Calculated properties

r²SCAN+U shifted to the HSE06 gap gives CoK₂O₁₂P₄ (Cc) a refractive index in the long-wavelength limit of 1.57, an optical dielectric constant of 2.47, a refractive index n (λ = 589 nm) of 1.58, a static electronic birefringence of 0.018, a birefringence value (Δn) at λ = 589 nm of 0.019 and an Abbe number (ν_d) of 76.
r²SCAN shifted to the HSE06 gap gives Li3Cr2PuS6 (C2/m) a refractive index in the long-wavelength limit of 2.65, an optical dielectric constant of 7.03, a refractive index n (λ = 589 nm) of 2.89, a static electronic birefringence of 0.327, a birefringence value (Δn) at λ = 589 nm of 0.560 and a direct optical absorption onset E_onset at 1 μm⁻¹ of 1.89 eV.
r²SCAN shifted to the HSE06 gap predicts that K2TlBO3 (Pmmn) has a refractive index in the long-wavelength limit of 1.85, an optical dielectric constant of 3.41, a refractive index n (λ = 589 nm) of 1.90, a static electronic birefringence of 0.143, a birefringence value (Δn) at λ = 589 nm of 0.166 and an Abbe number (ν_d) of 19.
r²SCAN+rVV10 shifted to the HSE06 gap predicts that K₂HgSe (potassium mercury selenide) (Fm3̄m) has a refractive index in the long-wavelength limit of 2.43, an optical dielectric constant of 5.91, a refractive index n (λ = 589 nm) of 2.80, a direct optical absorption onset E_onset at 1 μm⁻¹ of 2.60 eV, a computed optical absorption onset relative to E_g of 0.11 eV and a direct optical absorption onset E_onset at 10 μm⁻¹ of 2.89 eV.
r²SCAN+rVV10 shifted to the HSE06 gap gives Rb6O2BrCl (Cmmm) a refractive index in the long-wavelength limit of 1.66, an optical dielectric constant of 2.76, a refractive index n (λ = 589 nm) of 1.73, a static electronic birefringence of 0.016, a birefringence value (Δn) at λ = 589 nm of 0.020 and a direct optical absorption onset E_onset at 1 μm⁻¹ of 1.92 eV.
r²SCAN shifted to the HSE06 gap+SOC predicts that Bi14O16(SeO4)5 (C2) has a refractive index in the long-wavelength limit of 2.22, an optical dielectric constant of 4.94, a refractive index n (λ = 589 nm) of 2.31, a static electronic birefringence of 0.080, a birefringence value (Δn) at λ = 589 nm of 0.097 and an Abbe number (ν_d) of 19.
r²SCAN shifted to the HSE06 gap gives aluminium phosphide (AlP) (P4₂/mnm) a refractive index in the long-wavelength limit of 2.66, an optical dielectric constant of 7.06, a refractive index n (λ = 589 nm) of 2.84, a static electronic birefringence of 0.042, a birefringence value (Δn) at λ = 589 nm of 0.065 and a direct optical absorption onset E_onset at 1 μm⁻¹ of 3.56 eV. When AlP (F-43m) is measured, the refractive index is 2.97 (at the band-gap photon energy) and the electronic permittivity is 7.54.
r²SCAN shifted to the HSE06 gap predicts that Ca₂(SO₄)₂·H₂O (P3₁) has a refractive index in the long-wavelength limit of 1.58, an optical dielectric constant of 2.51, a refractive index n (λ = 589 nm) of 1.60, a static electronic birefringence of 0.012, a birefringence value (Δn) at λ = 589 nm of 0.012 and an Abbe number (ν_d) of 80. As measured, CaSO4(H2O)0.5 (alloy, α-hemihydrate (bassanite), C2) has a refractive index of 1.5595 (at 589 nm, middle principal value).